At the Boltzmann equation in r2SCAN+rVV10 level, cubic GeRu2Zr (Fm-3m) (temperature: 300, grain: 20) shows a Tr(κ_L)/3 at 300 K from DFT (r2SCAN) and the Boltzmann transport equation of 20.05 W/(m·K), a minimum principal component of κ_ph(300 K) from the BTE at the r²SCAN level of 20.05 W/(m·K), a max/min LTC anisotropy at 300 K (DFT-r2SCAN + BTE) of 1.00, an average relative linewidth ⟨Γ/ω⟩ at 300 K from the r2SCAN phonon Boltzmann equation of 0.35 %, a relative coherence contribution to the lattice thermal conductivity at 300 K (BTE, r2SCAN) of 0.79 % and a r²SCAN+rVV10 κ_l,avg at T = 300 K and grain size d = 20 nm of 8.2 W/(m·K).